Task: estimate the binary-encounter-Bethe (BEB) theory on G0W0 levels//ωB97X-D3(BJ) result for gaseous Ni(dmamp) (name: (1-dimethylamino-2-methyl-2-propoxo)nickel) (remark: not checked against measurements).
Answer: total electron-impact ionization cross section at 50 eV 24.8 Å², total electron-impact ionization cross section at 70 eV 26.7 Å², total electron-impact ionization cross section at 100 eV 26.6 Å², total electron-impact ionization cross section at 200 eV 22.2 Å², total electron-impact ionization cross section at 500 eV 13.8 Å² and total electron-impact ionization cross section at 1000 eV 8.62 Å²

Q: What does r2SCAN + T-matrix and Boltzmann transport give for Au_Zn in ZnO (defect charge +1, Au in a relaxed off-site position, scattering by free carriers excluded, 1e20 defects per cm³) (remark: this method missed its lab check on dopants that give free carriers; the longest shear waves are probably too slow; sensitive to a small gap between the defect's levels)?
A: The average mass-only phonon-defect scattering rate at 0.5 THz is 0.054 ns⁻¹ and the average mass-only phonon-defect scattering rate at 1 THz is 1.1 ns⁻¹.

Task: estimate the r2SCAN+rVV10 result for Be-Ge co-doped wurtzite GaN with 4.17% Be and 4.17% Ge on the cation sites (no applied stress, one SQS realization with cell contents Ga44Be2Ge2N48) (remark: this method missed its lab check).
Answer: optical dielectric constant normal to the c-axis 5.36 and electronic contribution-only relative permittivity ε_∞,33, 3 ∥ c 5.52

Task: estimate the r2SCAN+rVV10//rev-vdW-DF2 result for elimination of one N(CH3)2 ligand from surface-bound Mo((CH3)3CN)2(N(CH3)2)2, leaving Mo((CH3)3CN)2(N(CH3)2)* and N(CH3)2* on Mo(110) with a 11.4 Si/nm² precoverage (lateral cell area: 1.75 nm²) (remark: the same calculation in rev-vdW-DF2 missed its lab check on clean surfaces' barriers; the surface itself rearranges).
Answer: energy barrier for the surface reaction from the adsorbed initial state 0.79 eV, transition-state energy referenced to the vapour-phase reactant -2.47 eV and E_TS(covered) − E_TS(clean), both relative to the gas phase 2.07 eV

Q: What does HISS give for Sb_Ga in GaAs (spin state with total moment 0 μB for defect charge +2 and 1 μB for defect charge +1) (remark: such values missed their lab check)?
A: The vertical optical emission energy, conduction band to defect, charge +2 before capture is 0.52 eV, the vertical defect-to-conduction-band transition energy, initial charge +1 is 0.92 eV, the vertical emission energy for radiative hole capture at charge state +1 is 0.80 eV and the Franck-Condon photoionization energy for hole release from charge +2 is 1.20 eV.

Task: estimate the r2SCAN meta-GGA result for an O vacancy decorated with NH near the interface of amorphous HfO2 on amorphous In2O3 (a-HfO2 side of interface 1, d = 2.0 Å) (remark: one site in one model; shallow levels aren't counted; the passivant doesn't stay bonded at the defect; the defect moves or rebonds away from this site; a nearby site is lower; a lower state of another sort isn't counted; includes a wider rearrangement of the stack; a more oxidized form may be more stable).
Answer: stable defect charge at E_F − E_V = 0, with E_V that of a-In2O3 6 e

Q: What does RPBE on r2SCAN geometries give for the recoil ejection of Br from the surface of monoclinic HfO2(-111) with a hydroxylated surface of 2.3 μ1-OH and 2.3 bridging OH per nm², in which 3.1 OH per nm² were replaced by Br (bromine at a depth of 0.29 Å from the slab's highest atom, attached through 2 Br–Hf bonds, recoiling perpendicularly outward, 0 K, 1.31 nm² cell) (remark: not checked against measurements)?
A: The E_removal (neutral Br to infinite separation, unrelaxed) is 4.45 eV.

Task: estimate the r2SCAN+rVV10 result for h-BN-like Zn0.67Mg0.33O with 12.5% Sc and 6.25% compensating vacancies on the cation sublattice, constrained to be planar (no applied stress, one SQS realization with cell contents Zn23Mg16Sc6O48) (remark: not checked against measurements).
Answer: a-axis lattice parameter 3.486 angstrom and lattice parameter c 4.331 angstrom

Task: estimate the HSE06 ΔSCF result for an N atom (bonded to 2 Si at 1.73 to 1.74 Å and 1 Ga at 1.88 Å; 0.0 Å from the defect's centre; 1.1 Å into the amorphous Si3N4 from the interface at the Ga face (0001) of GaN) at an N dangling bond (backed by two Si and one Ga) (charge -1; 1.1 Å into the amorphous Si3N4 from the interface at the Ga face (0001) of GaN) in a stack of Si3N4 on the polar faces of GaN (remark: atoms' shifts narrowly missed their lab check; one small model of the interface; includes this model's interface dipole).
Answer: N 1s XPS chemical shift relative to the average binding energy inside defect-free GaN -1.51 eV

Q: What does RPBE//rev-vdW-DF2 give for the reaction Sc(MeCp)* + H* → Sc* + MeCpH* on Sc/Si-terminated ScSi(010) (axes c < a < b) (MeCpH: 1-methylcyclopentadiene) (remark: the saddle is only one stage's, and another may be higher; a lower path, on which other bonds change too, may exist; DFT didn't follow the whole path)?
A: The E_TS − E_IS, with the reactants adsorbed separately as the initial state is 2.62 eV.

Task: estimate the harmonic transition-state theory on r2SCAN+rVV10//rev-vdW-DF2 result for Al(C2H5)3* → Al(C2H5)2* + C2H5* on Al3Ta(110) with Al termination and a N(CH3)2 precoverage of 2.9 per nm² (lateral cell area: 1.4 nm²) (remark: the same calculation in rev-vdW-DF2 missed its lab check on clean surfaces' barriers; the layer rearranges into a higher form than its reference, and a lower one may exist; any barrier to entering the layer is left out; may be too fast, as any rise to the separated fragments isn't counted).
Answer: decadic logarithm of the reactive sticking coefficient at 300 °C in the absence of blocking by the layer -2.0

Q: What does r2SCAN on HSE06 geometries give for the Al_Zr–Sc_Hf center in ordered Hf0.5Zr0.5O2 (Pc) (polar orthorhombic phase, Hf and Zr in alternate (001) planes, charge -1, spin 1/2, about C1 symmetry, nucleus: Zr with 7 O at 2.03 to 2.31 Å, 4.72 Å from the atom with the most spin) (remark: this charge is never the stable one; the isotropic part lacks core polarization; in a test radical the isotropic part was over 25% off the all-electron value)?
A: The ⁹¹Zr anisotropic hyperfine coupling constant b (A∥ = a + 2b) is -0.86 MHz.

Task: estimate the r2SCAN meta-GGA result for a Zn atom (with a share of the trapped electrons; neighbours O at 2.01 and 2.04 Å; H at 1.77 Å; nearest metal Ga at 2.41 Å; 1.25 Å from the defect) at an O vacancy with one H 2.3 Å away (charge -1; as H on metal; the missing O was bonded to 1 Ga and 3 Zn; the metals nearest to the vacant site are Zn at 1.3 Å, Ga at 1.5 Å, Zn at 2.0 Å, Zn at 2.4 Å and Zn at 3.5 Å) in a-Ga-Zn-O (cation ratio Ga:Zn = 1:5) (remark: such values missed their lab check; a learned potential made the glass; metals trap two of the electrons, and in HSE06 such forms are almost never as stable as charge +1).
Answer: QCC C_Q for Zn-67 -14.7 MHz and quadrupolar asymmetry parameter η_Q 0.41

Q: What does PBEsol on r2SCAN geometries give for vacancy-assisted beryllium migration in MoN (Pnma) (on the Mo site, paired with a V_Mo, axes b < c < a) (remark: not checked against measurements; the perfect host can distort, which makes this less sure; a structure wasn't relaxed in its final electronic state; activation energies built on it missed their lab check)?
A: The diffusion barrier along [010] is 3.26 eV, the upper bound on the migration barrier for three-dimensional diffusion is 3.51 eV and the peak energy of the highest impurity–vacancy exchange step, measured from the most strongly bound impurity–vacancy pair is 3.26 eV.

Task: estimate the HSE06 ΔSCF on r2SCAN+rVV10 geometries result for a Si atom (bonded to 2 H and 2 N, and to Si of the surface) of intact adsorbed SiH2(NEt2)2 on bare Si(100) in the p(2×2) buckled-dimer reconstruction (at a coverage of 0.42/nm²) (remark: its lab check passed, but had no case like this; partly dissociated, with a bond stretched by over 18%; at best metastable, as a reacted form is lower).
Answer: BE(Si 2p3/2) relative to E_vac of the surface prior to adsorption (single-line experimental calibration) 105.49 eV and Si 2p3/2 core-level shift with respect to the substrate line 1.19 eV

Task: estimate the HSE06 (partly with r2SCAN force constants) + T-matrix and Boltzmann transport result for N_i in 4H-SiC (4H polytype, -1 charge state, defect concentration 1×10²⁰ cm⁻³, free-carrier scattering neglected, directionally averaged) (remark: the same calculation in r2SCAN missed its lab check on dopants that give free carriers; the defect's scattering is probably a little low; from a small supercell, whose images affect the defect strongly).
Answer: κ_L reduction at 300 K 62 % and additional thermal resistivity at 300 K 3.4 m K/kW